Computed values

loss of one H atom from adsorbed HCOOH to the Ru(0001) surface, leaving HCOO* and H*, at a CH₃ precoverage of 5.9 per nm², in-plane cell area 1.02 nm² by harmonic transition-state theory on rev-vdW-DF2 (remark: this method missed its lab check on clean surfaces' barriers; any barrier to entering the layer is left out) => log10 of the reactive sticking probability at 300 °C, assuming no blocking by the layer 0.0
Al(acac)(CH₃)₂(ads) → Al(CH₃)₂(ads) + acac(ads) on Pt(111), acac: acetylacetonate by harmonic transition-state theory on rev-vdW-DF2 (remark: this method missed its lab check on barriers; a reactant or product has no intact minimum; further bonds break past the saddle) => log10 of the reactive uptake coefficient per gas-surface collision at T = 300 °C 0.0
reaction Ir(C2H4)2(acac)* → Ir(C2H4)2* + acac* on Ir(211) precovered with 4.4 Al per nm², 1.82 nm² cell, acac: acetylacetonate by harmonic transition-state theory on optB88-vdW//rev-vdW-DF2 (remark: the same calculation in rev-vdW-DF2 missed its lab check on clean surfaces' barriers; the barrier may be far too high, as the path may not begin at the reactant's lowest pose; no saddle was found on the path; may be too fast, as any rise to the separated fragments isn't counted) => log10 of the reactive uptake coefficient per gas-surface collision at T = 300 °C 0.0
loss of one O atom from adsorbed MoO₂I₂ to the Mo(110) surface, leaving MoOI₂* and O*, at an iodine precoverage of 5.3 atoms per nm², in-plane cell area 1.12 nm² by harmonic transition-state theory on rev-vdW-DF2 (remark: this method missed its lab check on clean surfaces' barriers; the barrier may be too high, as the path starts above the reactants' lowest state; the layer rearranges into a higher form than its reference, and a lower one may exist; may be too fast, as any rise to the separated fragments isn't counted) => log10 of the reactive sticking probability at 300 °C, assuming no blocking by the layer 0.0
reaction Si2H6* → 2 SiH3* on Rh(211) precovered with 1.7 hfac per nm², 1.78 nm² cell, hfac: hexafluoroacetylacetonate by harmonic transition-state theory on optB88-vdW//rev-vdW-DF2 (remark: the same calculation in rev-vdW-DF2 missed its lab check on clean surfaces' barriers; the layer has a lower arrangement that the search missed; the layer rearranges into a higher form than its reference, and a lower one may exist; the search may have missed a lower arrangement of the layer; the path may rise further; only an estimate, as no saddle converged) => log10 of the reactive sticking probability at 300 °C, assuming no blocking by the layer -1.9
SiHCl₃* dissociation into SiCl₃* and H* on the Si-terminated (112) surface of tetragonal WSi₂ with 8.0 preadsorbed Cl atoms per nm², in-plane cell area 1.24 nm² by harmonic transition-state theory on r²SCAN+rVV10//rev-vdW-DF2 (remark: the same calculation in rev-vdW-DF2 missed its lab check on clean surfaces' barriers; the surface itself rearranges; counts from the reactant's rearranged layer; the top may be too high, as its layer is in a higher form than the reactant's; may include a further rebuilding of the surface; may be too fast, as any rise to the separated fragments isn't counted) => log10 of the reactive sticking probability at 300 °C, assuming no blocking by the layer -26.0
surface reaction SiH₃Cl* ⟶ SiH₃* + Cl* over Si-terminated MnP-type RhSi (011) (b < a < c) bearing 12.6 Si per nm² of precoverage, in-plane cell area 1.58 nm² by harmonic transition-state theory on RPBE//rev-vdW-DF2 (remark: the search may have missed a lower arrangement of the layer) => log10 of the reactive uptake coefficient per gas-surface collision at T = 300 °C -11.5
SiCl₄* dissociation to SiCl₃* + Cl* on the (101̄2) face of Si-terminated NbSi₂ carrying 6.5 CH₃ per nm², in-plane cell area 1.53 nm² by harmonic transition-state theory on rev-vdW-DF2 (remark: this method missed its lab check on clean surfaces' barriers; the barrier may be too high, as the path starts above the reactants' lowest state; the surface itself rearranges; may include a further rebuilding of the surface; the barrier may be too low, as DFT didn't follow the whole path; may be too fast, as any rise to the separated fragments isn't counted) => log10 of the reactive sticking probability at 300 °C, assuming no blocking by the layer -12.0
SiH₃CH₃* → CH₃* + SiH₃* on the Co/Si-terminated CoSi(100) surface with 20.5 preadsorbed Co atoms/nm², in-plane cell area 1.17 nm² by harmonic transition-state theory on rev-vdW-DF2 (remark: this method missed its lab check on clean surfaces' barriers; the path may rise further; only an estimate, as no saddle converged; further bonds break past the saddle) => log10 of the reactive uptake coefficient per gas-surface collision at T = 300 °C 0.0
the reaction Al(CH3CH(CH2)CH3)3* → Al(CH3CH(CH2)CH3)2* + CH3CH(CH2)CH3* on Al/Ni-terminated NiAl(110) precovered with 1.8 CH2CHCH2 per nm², 1.64 nm² cell by harmonic transition-state theory on rev-vdW-DF2 (remark: this method missed its lab check on clean surfaces' barriers; the barrier may be too high, as the path starts above the reactants' lowest state; the saddle has no imaginary mode on a rigid slab; the layer rearranges into a higher form than its reference, and a lower one may exist; any barrier to entering the layer is left out; may be too fast, as any rise to the separated fragments isn't counted) => log10 of the reactive sticking probability at 300 °C, assuming no blocking by the layer -0.2
TiSi₂(111) surface reaction Si₃H₈* → SiH₃SiHSiH₃* + H* (C54 structure, Si-terminated slab, 15.4 at./nm² of preadsorbed F), in-plane cell area 1.36 nm² by harmonic transition-state theory on optB88-vdW//rev-vdW-DF2 (remark: the same calculation in rev-vdW-DF2 missed its lab check on clean surfaces' barriers; the layer has a lower arrangement that the search missed; the surface itself rearranges; counts from the reactant's rearranged layer; the top may be too high, as its layer is in a higher form than the reactant's; may include a further rebuilding of the surface) => log10 of the reactive sticking probability at 300 °C, assuming no blocking by the layer -20.7
reaction Cu(hfac)(cod)* → Cu(cyclo[CCH₂CH₂CHCHCH₂CH₂CH])(hfac)* + H* on Al-terminated θ-CuAl₂(001) precovered with 3.8 C₂H₅ per nm², 1.83 nm² cell, cod: 1,5-cyclooctadiene, hfac: hexafluoroacetylacetonate by harmonic transition-state theory on optB88-vdW//rev-vdW-DF2 (remark: the same calculation in rev-vdW-DF2 missed its lab check on clean surfaces' barriers; the barrier may be too high, as the path starts above the reactants' lowest state; the surface itself rearranges; the layer rearranges into a higher form than its reference, and a lower one may exist; may be too fast, as any rise to the separated fragments isn't counted) => log10 of the reactive sticking probability at 300 °C, assuming no blocking by the layer 0.0
the reaction SiI3N(CH3)2* → N(CH3)2* + SiI3* on Si-terminated HfSi(210) (axes b < c < a) by harmonic transition-state theory on rev-vdW-DF2 (remark: this method missed its lab check on barriers; it probably has a faster way to split; only an estimate, as no saddle converged) => log10 of the reactive uptake coefficient per gas-surface collision at T = 300 °C 0.0
the reaction RuF5* → RuF4* + F* on Al-terminated RuAl(100) precovered with 11.2 F per nm², 1.07 nm² cell by harmonic transition-state theory on optB88-vdW//rev-vdW-DF2 (remark: the same calculation in rev-vdW-DF2 missed its lab check on clean surfaces' barriers; the surface itself rearranges; the layer rearranges into a higher form than its reference, and a lower one may exist; any barrier to entering the layer is left out) => log10 of the reactive sticking probability at 300 °C, assuming no blocking by the layer 0.0
reaction Ni(acac)2* → Ni(acac)* + acac* on Ni/Si-terminated NiSi(111) precovered with 5.2 Cl per nm², 1.54 nm² cell, acac: acetylacetonate by harmonic transition-state theory on r²SCAN+rVV10//rev-vdW-DF2 (remark: the same calculation in rev-vdW-DF2 missed its lab check on clean surfaces' barriers; the layer rearranges into a higher form than its reference, and a lower one may exist; the search may have missed a lower arrangement of the layer; a lower path may have been missed; any barrier to entering the layer is left out; the saddle is mainly another motion than the bond's breaking; may be too fast, as any rise to the separated fragments isn't counted; DFT didn't follow the whole path) => log10 of the reactive sticking probability at 300 °C, assuming no blocking by the layer 0.0
reaction Ni(CH2CHCH2)(Cp)* → Ni(CH2CCH2)(Cp)* + H* on Si-terminated NiSi2(111) precovered with 5.2 CH2CHCH2 per nm², in-plane cell area 1.15 nm² by harmonic transition-state theory on r²SCAN+rVV10//rev-vdW-DF2 (remark: the same calculation in rev-vdW-DF2 missed its lab check on clean surfaces' barriers; the layer has a lower arrangement that the search missed; the surface itself rearranges; counts from the reactant's rearranged layer; the top may be too high, as its layer is in a higher form than the reactant's; the search may have missed a lower arrangement of the layer; may be too fast, as any rise to the separated fragments isn't counted) => log10 of the reactive sticking probability at 300 °C, assuming no blocking by the layer -20.7
TaI₅(a) → TaI₄(a) + I(a) on Al-terminated Al₃Ta(110) predosed to a coverage of 17.2 H atoms/nm², in-plane cell area 1.4 nm² by harmonic transition-state theory on rev-vdW-DF2 (remark: this method missed its lab check on clean surfaces' barriers; the surface itself rearranges; the search may have missed a lower arrangement of the layer; may include a further rebuilding of the surface; any barrier to entering the layer is left out; may be too fast, as any rise to the separated fragments isn't counted) => log10 of the reactive sticking probability at 300 °C, assuming no blocking by the layer 0.0
SiH₃N(CH₃)₂_ad → N(CH₃)₂_ad + SiH₃_ad on Br-precovered TaSi₂(101̄2) (Si-term., 7.9 Br_ad/nm²), in-plane cell area 1.53 nm² by harmonic transition-state theory on optB88-vdW//rev-vdW-DF2 (remark: the same calculation in rev-vdW-DF2 missed its lab check on clean surfaces' barriers; the layer has a lower arrangement that the search missed; the saddle has no imaginary mode on a rigid slab; the surface itself rearranges; the layer rearranges into a higher form than its reference, and a lower one may exist; may include a further rebuilding of the surface; a lower path, on which other bonds change too, may exist; may be too fast, as any rise to the separated fragments isn't counted) => log10 of the reactive sticking probability at 300 °C, assuming no blocking by the layer -36.8
the reaction HCl* → Cl* + H* on Al/Co-terminated CoAl(110) precovered with 7.7 Cl per nm², 0.91 nm² cell by harmonic transition-state theory on RPBE//rev-vdW-DF2 (remark: any barrier to entering the layer is left out; the saddle is mainly another motion than the bond's breaking) => log10 of the reactive sticking probability at 300 °C, assuming no blocking by the layer -8.0
the reaction ScCp3* → Sc(cyclo[CCHCHCHCH])Cp2* + H* on Al/Sc-terminated Al3Sc(111) precovered with 3.4 C2H5 per nm², 2.03 nm² cell by harmonic transition-state theory on rev-vdW-DF2 (remark: this method missed its lab check on clean surfaces' barriers; the surface itself rearranges; the layer rearranges into a higher form than its reference, and a lower one may exist; any barrier to entering the layer is left out; may be too fast, as any rise to the separated fragments isn't counted) => log10 of the reactive sticking probability at 300 °C, assuming no blocking by the layer -4.4
reaction NiCp(NO)* → Ni(NO)* + (Cp)* on Ni-terminated δ-Ni2Si(100) (axes b < a < c) precovered with 7.6 H per nm², in-plane cell area 1.05 nm² by harmonic transition-state theory on rev-vdW-DF2 (remark: this method missed its lab check on clean surfaces' barriers; the barrier may be too high, as the path starts above the reactants' lowest state; the layer rearranges into a higher form than its reference, and a lower one may exist; may be too fast, as any rise to the separated fragments isn't counted) => log10 of the reactive sticking probability at 300 °C, assuming no blocking by the layer 0.0
Al(CH₃)₂Cl_ad → Al(CH₃)Cl_ad + CH₃_ad on Br-precovered Al₃Ti(110) (Al-term., 8.6 Br_ad/nm²), in-plane cell area 1.4 nm² by harmonic transition-state theory on optB88-vdW//rev-vdW-DF2 (remark: the same calculation in rev-vdW-DF2 missed its lab check on clean surfaces' barriers; the layer has a lower arrangement that the search missed; counts from the reactant's rearranged layer; the top may be too high, as its layer is in a higher form than the reactant's; may include a further rebuilding of the surface; a lower path, on which other bonds change too, may exist; only an estimate, as no saddle converged; may be too fast, as any rise to the separated fragments isn't counted) => log10 of the reactive sticking probability at 300 °C, assuming no blocking by the layer -44.2
surface reaction SiH₃N(CH₃)₂(ad) → SiH₂N(CH₃)₂(ad) + H(ad) on the Si termination of tetragonal MoSi₂(112) in the presence of preadsorbed Si (16.9 atoms per nm²), in-plane cell area 1.24 nm² by harmonic transition-state theory on RPBE//rev-vdW-DF2 (remark: the layer has a lower arrangement that the search missed; the surface itself rearranges; the layer rearranges into a lower form than its reference; may be too fast, as any rise to the separated fragments isn't counted) => log10 of the reactive uptake coefficient per gas-surface collision at T = 300 °C -13.7